1. Li4PaS4 (C2/m): r2SCAN shifted to the HSE06 gap calculated absorption onset relative to the band gap 0.32 eV, direct optical absorption onset E_onset at 10 μm⁻¹ 5.39 eV, direct-transition absorption coefficient α(589 nm) 0.00 per μm, limiting efficiency of a 0.5-micrometre-thick solar cell based on the direct absorption spectrum 4.9 %
2. Sc5Co4Rh (P4/mmm): DFT-r2SCAN mean ε2 over 800–2500 nm (interband only, no Drude term) 33
3. NbMo2Se4S2 (R3m): r2SCAN+rVV10 elastic tensor component C11 183 GPa, elastic tensor component C12 56.7 GPa, elastic tensor component C13 11.5 GPa, elastic tensor component C33 49.2 GPa, elastic tensor component C44 12.1 GPa, elastic tensor component C14 1.4 GPa
4. GdDyCu2O4 (P-3m1): DFT-r2SCAN me* 0.93 m₀
5. Rb2Cu2GeCl6 (C2/m): r2SCAN+rVV10 conduction-band density-of-states effective mass 0.41 m₀, NC (300 K) 6.7e+18 per cm³, spacing of the two lowest CBs 1.33 eV, hole eff. mass 2.5 m₀, DOS effective mass m*_DOS (holes) 3.9 m₀, Nv at room temperature 1.9e+20 per cm³
6. ZnAl8 (I4/mmm): DFT-r2SCAN volume-normalised absorption cross-section of a small spherical particle in water over 400–700 nm 3.1 μm²/μm³, volume-normalised absorption cross-section of a small spherical particle in water over 700–1350 nm 1.1 μm²/μm³
7. YScHf2P4 (P2/m): DFT-r2SCAN Y 4d projected DOS at the Fermi level (states/eV per Y atom) 0.35, Sc 3d projected DOS at the Fermi level (states/eV per Sc atom) 0.49, Hf 5d projected DOS at the Fermi level (states/eV per Hf atom) 0.69, P 3p projected DOS at the Fermi level (states/eV per P atom) 0.11
8. ScTaFeRu (F-43m): DFT-r2SCAN density of states at the Fermi level with spin-orbit coupling 0.24 per eV per atom, cohesive energy with SOC 5.88 eV atom⁻¹
9. RbAs (P2_12_12_1): r2SCAN+rVV10 bulk modulus B0 18 GPa
10. La5AgSn3 (P6_3/mcm): DFT-r2SCAN tin 5s occupation number per atom 1.4, EF-referenced center of mass of the occupied Sn 5s partial DOS -6.81 eV, tin 5p occupation number per atom 3.0, EF-referenced center of mass of the occupied Sn 5p partial DOS -1.43 eV
11. BeSiAsP (Cc): DFT-HSE06 calculated minimum direct energy gap 1.71 eV, calculated E_gap with SO coupling 1.66 eV
12. K2ZnZr2F12·6H2O (P21/c): DFT-r2SCAN VB1–VB2 splitting 0.00 eV